DFT results

Q: What does rev-vdW-DF2 give for MgSc2S4 (space group R-3m, #166) ([11-20]–[1-100] shear strain: +5.4%)?
A: The average electron effective mass is 1.38 m0.

Task: estimate the WC result for ordered Hg0.75Zn0.25Te (space group Pmm2, #25).
Answer: mean atomic volume 32 Å3/atom

Q: What does DFT-PBEsol give for RuCoNi2 (space group Imm2, #44) (uniaxial [001] strain of +1.5%, laterally clamped)?
A: The magnetic moment per atom is 0.8 μ_B/atom.

Q: What does hybrid DFT (HSE06) give for weberite-type Gd3NbO7 (space group C222_1, #20) ([010]–[100] shear strain: +3%)?
A: The max. atomic spin moment ms is 6.845 μ_B.

Task: estimate the DFT (LDA) result for SeO4 (space group C2/c) (remark: not the ground state; doubtful: it relaxed to a cell whose proportions differ from the given one's by over 8%).
Answer: magnetic moment per atom 0.4 μ_B/atom

Task: estimate the r2SCAN+D3(BJ) result for C16H14IN3O2 (space group P1, #1) (remark: doubtful).
Answer: average electron effective mass 6.46 m0

Q: What does DFT (r2SCAN) give for Pd5PbP (space group P4/mmm, #123)?
A: The crystallographic density Dx is 11.29 g/cm3, the mean NN distance is 2.537 Å, the lattice constant a is 3.976 Å, the lattice parameter c is 7.162 Å and the average distance from the Pb site to its 12 nearest neighbors is 2.909 Å.

Q: What does DD-r2SCANH give for Ba4AsI5 (space group Immm, #71)?
A: The calculated E_gap is 2.7 eV.

Q: What does r2SCAN-L give for SrNi3O4 (space group Cmmm, #65)?
A: The N(E) within ~0.2 eV of EF is 0.478 states/eV per atom, the spin polarisation near the Fermi level is -90.73 % and the max. atomic spin moment ms is 1.070 μ_B.

Q: What does HSE06+D3 give for C14H24Pb2 (space group C2/m)?
A: The mean atomic volume is 11 Å3/atom.

Task: estimate the hybrid DFT (HSE06) result for Y4Pt3Ga (space group Pmm2) (-1% biaxial strain in the (001) plane).
Answer: calculated E_gap 0.0 eV

Q: What does DFT-PBEsol give for Pb6CdS7 (space group I4/mmm)?
A: The mean atomic volume is 25 Å3/atom.

Q: What does SCAN give for MoWPt6Ge8 (space group R3, #146)?
A: The calculated E_gap is 0.0 eV.

Task: estimate the DFT-PBEsol result for Ag2Cu5 (space group I4/mmm, #139) (I4/mmm starting geometry).
Answer: lowest optical phonon frequency at Γ (imaginary shown as negative) 73.75 1/cm

Task: estimate the hybrid DFT (HSE06) result for BaIrSiO6 (space group P312) (on the lattice of BaIrGeO6) (remark: doubtful).
Answer: calculated E_gap 0.9 eV

Q: What does DFT (LDA) give for TaRuGe (space group P-6m2, #187)?
A: The calculated E_gap is 0.0 eV.

Q: What does MS-PBEl give for Ga4Al4AsPSb6 (space group Cm, #8)?
A: The N(E) within ~0.4 eV of EF is 0.048 states/eV per atom.

Q: What does vdW-DF2 give for Zn6NSbBi2 (space group Fm-3m, #225) (remark: doubtful)?
A: The N(E) within ~0.2 eV of EF is 0.652 states/eV per atom.

Task: estimate the vdW-DF3-opt2 result for hexagonal MoTe2 ((11-20) in-plane biaxial strain of -0.75%).
Answer: reciprocal of the direction-averaged inverse hole effective mass 1.339 m0

Q: What does HSE06+BSE give for BiNbO4 (space group C2/c, #15)?
A: The reflectance at 589 nm is 20.23 % and the optical constant n at 589 nm is 2.635.

Task: estimate the hybrid DFT (HSE06) result for Sr2CoNbO6 (space group Fm-3m).
Answer: mean atomic volume 12 Å3/atom

Q: What does DFT-PBEsol give for La4Ga3 (space group R-3)?
A: The elastic stiffness c33 is 69.94 GPa, the elastic stiffness c44 is 9.09 GPa, the VRH Poisson's ratio is 0.390, the polycrystalline longitudinal elastic wave velocity vl is 3.044 km s⁻¹, the vt (polycrystal) is 1.291 km s⁻¹ and the Debye temperature from elastic constants is 146.1 K.

Task: estimate the DFT-PBEsol result for Sc4ZrAu (space group P4/mmm) (remark: without LO-TO splitting).
Answer: highest-frequency Γ mode without LO–TO splitting 195 1/cm

Q: What does DFT (LDA) give for ScMnPd6 (space group P4/mmm, #123) (remark: without LO-TO splitting)?
A: The highest-frequency Γ mode without LO–TO splitting is 232 1/cm.

Q: What does r2SCAN+rVV10 give for LaYScAlO6 (space group R3, #146) (-0.5% [11-20] uniaxial strain)?
A: The mean atomic volume is 12 Å3/atom.

Q: What does DFT (r2SCAN) give for NiAg2Cu4 (space group R3m, #160) (at a pressure of 5 GPa)?
A: The magnetic moment per atom is 0.1 μ_B/atom.

Q: What does DFT (LDA) give for tetragonal YNbO4 (at a pressure of 8 GPa)?
A: The calculated E_gap is 3.8 eV.
Measurements on YNbO4 (C2/c) at ambient pressure find an optical gap of 4.1 eV (absorbance spectrum).

Task: estimate the DFT (r2SCAN) result for Cu2HgSiS2Te2 (space group Fmm2, #42).
Answer: formation enthalpy -0.3 eV atom⁻¹

Task: estimate the DFT-PBEsol result for Cu5Al4 (space group I4/mmm, #139).
Answer: mean atomic volume 13 Å3/atom

Q: What does WC give for BaNb4O6 (space group P4/mmm, #123)?
A: The calculated E_gap is 0.0 eV.

Task: estimate the DFT-PBEsol result for ordered Ta0.5Nb0.5B2 (space group P6/mmm, #191).
Answer: mean atomic volume 9 Å3/atom

Task: estimate the PBEsol+DMFT result for CrPd6Au2 (space group C2/m, #12) (remark: not the ground state).
Answer: largest lasting magnetic moment of any d shell in the paramagnetic regime 4.226 μ_B, largest instantaneous d-shell magnetic moment 4.330 μ_B and m*/m_band 1.885